Simulation summary

- Sn₄C₂TeSe [#187], at p = 9 GPa: r²SCAN+SOC (remark: doubtful) density of states within about 0.2 eV of the Fermi level 0.348 states/eV per atom
- WRu4Al3 [I4/mmm]: r2SCAN meta-GGA density of states within about 0.2 eV of the Fermi level 0.298 states/eV per atom